formula; system; functional; remark; C-Al separation at the saddle point (bond formed in the reaction) [Å]; Al-F separation at the saddle point (bond formed in the reaction) [Å]; Al-C separation at the saddle point (bond broken in the reaction) [Å]; lower bound on the imaginary frequency of the transition state [1/cm]
fluorinated α-Al2O3(0001), with 10.2 F per nm²; "ligand transfer F* + AlCl(CH3)2 → CH3* + AlFCl(CH3), which hands CH3 to a top Al atom (originally bonded to 2 O and 2 F; already with 2 CH3 in place of as many F), 1.37 nm² cell"; r2SCAN+rVV10; the starting surface has a lower form; 2.17; 2.14; 2.48; 122